Calculated properties

Calculations on CsCl-type AgSc with PET-OMat-S (machine-learned potential) yield a longitudinal speed of sound in a polycrystal of 4.150 km/s, a transverse speed of sound in a polycrystal of 1.918 km/s and an elastic Debye temperature of 235.8 K. With revPBE, we obtain for tetragonal Ba2TiTaO6 in P4/mmm, no. 123 (+2.4% uniaxial strain parallel to [001]) a density of states within about 0.2 eV of the Fermi level of 0.268 states/eV per atom, an energy relative to the unstrained cell of 4.828 meV/atom and a uniaxial stress, positive in tension of 4.266 GPa. With DFT-r2SCAN, we obtain for tetragonal lead scandium niobate in P4/mmm, no. 123 (same cell size and shape as Ca2ScNbO6) (remark: doubtful) an electron effective mass of 0.46 m_e. With PBE+D3(BJ), we obtain for orthorhombic ordered W0.75Mo0.25SeTe in Pmm2, no. 25 ((010)-plane biaxial strain: +3%) a volume of 23 Å³/atom. With MACE-MPA-0 (machine-learned potential), we obtain for monoclinic Ni3Sn2Sb2 in Cm, no. 8 ((001)-plane biaxial strain: +3%) an energy relative to the unstrained cell of 14.00 meV/atom and a mean in-plane stress, positive in tension of 3.863 GPa. With HSEsol, we obtain for cubic Rh3O4 in Fd-3m, no. 227 (same cell size and shape as Co3O4) a calculated band gap of 0.0 eV. With DFT-PBEsol, we obtain for cubic GeZrO3 in Pm-3m, no. 221 a formation energy of -2.1 eV/atom. With PBEsol+D3, we obtain for a nanosheet of cadmium iodide (+1.5% in-plane biaxial strain) an energy relative to the unstrained cell of 3.114 meV/atom and a mean in-plane stress, positive in tension of 0.637 N/m. Calculations on TiPdSi2 in Pmc21 with DFT-PBEsol yield a density of states within about 0.2 eV of the Fermi level of 0.428 states/eV per atom. With GFN1-xTB (tight binding), we obtain for monoclinic Ti2V2CN in C2/m, no. 12 ((001)-plane biaxial strain: +1%) an energy relative to the unstrained cell of 2.361 meV/atom and a mean in-plane stress, positive in tension of 2.844 GPa. Calculations on tetragonal Cs2NaBiI6 in P4/mmm, no. 123 (ordered P4/mmm structure with 67% unlike-atom pairs) with PET-OMat-S (machine-learned potential) yield an energy relative to the Fm-3m order of 24.67 meV/atom. With DFT-PBE, we obtain for trigonal TaWS2Se2 in P3m1, no. 156 a density of states within about 0.2 eV of the Fermi level of 0.430 states/eV per atom.